First-principles data

LAK on r2SCAN geometries gives a Ga atom (bonded to 5 O; to 4 O without the defect; 2.79 Å from the defect) at interstitial H (charge -1; as a hydroxyl; nearest metals Ga at 2.4 Å, Ga at 2.6 Å, Ga at 2.7 Å, Ga at 2.7 Å and Ga at 2.8 Å) in a-In-Ga-O (cation ratio In:Ga = 1:5) (remark: such values missed their lab check; a learned potential made the glass; metals trap two of the electrons, and in HSE06 such forms are almost never as stable as charge +1) a nuclear quadrupole coupling constant C_Q of ⁷¹Ga of -19.7 MHz.